Q: What does r2SCAN meta-GGA give for the 193Ir nuclear gamma resonance (NGR) spectrum of intermetallic V5Mn4Ir in P4/mmm?
A: The Ir quadrupole splitting is -0.34 mm/s, the Vzz at the Ir nucleus is -2.19 ×10²¹ V/m² and the asymmetry parameter η of the Ir EFG tensor is 0.00.

Task: estimate the r2SCAN meta-GGA result for the cobalt palladium telluride CoPdTe6 in P-1.
Answer: (ρλ)_max (worst transport axis) 34.5 ×10⁻¹⁶ Ω m²

Task: estimate the r2SCAN meta-GGA result for the scandium iridium oxide Sc3IrO in Cmcm.
Answer: Vzz at the Ir nucleus 19.9 ×10²¹ V/m², asymmetry parameter η of the Ir EFG tensor 0.59, size of the Ir NMR quadrupolar coupling CQ 392 MHz and Ir NQR frequency ν_NQR (highest line) 207 MHz

Q: What does r²SCAN+rVV10 give for Sr6GeN2 in C2/m?
A: The magnetic moment is 0.00 Bohr magnetons per atom.